Na2HfF6 (space group P-1, No. 2) | DFT-r2SCAN | D_calc: 4.72 g/cm^3 | crystal binding energy relative to isolated atoms: 5.19 eV per atom
LiBaSb (space group Pnma, No. 62) | r²SCAN+rVV10 | D_calc: 4.83 g/cm^3 | decomposition energy (negative if stable): 5 meV/atom | crystal binding energy relative to isolated atoms: 3.36 eV per atom
SrAgGe (space group Pnma) | DFT-PBE | D_calc: 6.03 g/cm^3 | decomposition energy (negative if stable): 8 meV/atom | crystal binding energy relative to isolated atoms: 3.05 eV per atom | DOS(E_F): 0.62 per eV per atom
HfGeO4 (space group I41/a, No. 88) | DFT-r2SCAN | D_calc: 8.44 g/cm^3 | decomposition energy (negative if stable): -18 meV/atom | crystal binding energy relative to isolated atoms: 6.43 eV per atom
CsLa2Au3Ge3 (space group P-6m2, No. 187) | DFT-PBE | D_calc: 8.17 g/cm^3 | decomposition energy (negative if stable): 53 meV/atom | crystal binding energy relative to isolated atoms: 3.92 eV per atom | DOS(E_F): 0.78 per eV per atom
LuZrSb (space group P4/nmm) | DFT-PBE | D_calc: 8.73 g/cm^3 | decomposition energy (negative if stable): -45 meV/atom | crystal binding energy relative to isolated atoms: 5.09 eV per atom | DOS(E_F): 0.94 per eV per atom
SrRhGa (space group P213, No. 198) | r²SCAN+rVV10 | D_calc: 6.04 g/cm^3 | decomposition energy (negative if stable): 115 meV/atom | crystal binding energy relative to isolated atoms: 4.17 eV per atom | DOS(E_F): 0.46 per eV per atom
matlockite-type YOCl | DFT-r2SCAN | D_calc: 4.59 g/cm^3 | decomposition energy (negative if stable): 19 meV/atom | crystal binding energy relative to isolated atoms: 6.16 eV per atom
Li3LuI6 (space group C2/m, No. 12) | r²SCAN+rVV10 | D_calc: 4.88 g/cm^3 | decomposition energy (negative if stable): 18 meV/atom | crystal binding energy relative to isolated atoms: 3.22 eV per atom
PdPBr (space group Cmcm, No. 63) | DFT-r2SCAN | D_calc: 5.35 g/cm^3 | decomposition energy (negative if stable): 9 meV/atom | crystal binding energy relative to isolated atoms: 3.41 eV per atom
La3Lu (space group Pm-3m) | DFT-PBE | D_calc: 7.02 g/cm^3 | decomposition energy (negative if stable): 14 meV/atom | crystal binding energy relative to isolated atoms: 4.21 eV per atom | DOS(E_F): 1.26 per eV per atom
TiNbSe4 (space group Cm, No. 8) | r²SCAN+rVV10 | D_calc: 5.66 g/cm^3 | decomposition energy (negative if stable): 87 meV/atom | crystal binding energy relative to isolated atoms: 4.82 eV per atom | DOS(E_F): 0.20 per eV per atom
KHf2N3 (space group P-3m1, No. 164) | DFT-r2SCAN | D_calc: 8.75 g/cm^3 | decomposition energy (negative if stable): -135 meV/atom | crystal binding energy relative to isolated atoms: 6.27 eV per atom
Sr2Ir (space group Fm-3m, No. 225) | DFT-PBE | D_calc: 6.36 g/cm^3 | decomposition energy (negative if stable): 116 meV/atom | crystal binding energy relative to isolated atoms: 3.60 eV per atom | DOS(E_F): 1.04 per eV per atom
Ag2ZrCl6 (space group P-31m) | DFT-PBEsol | D_calc: 4.10 g/cm^3
Li3AgRe4O8F16 (space group P1, No. 1) | r²SCAN+rVV10 | D_calc: 5.29 g/cm^3 | decomposition energy (negative if stable): 15 meV/atom | crystal binding energy relative to isolated atoms: 4.66 eV per atom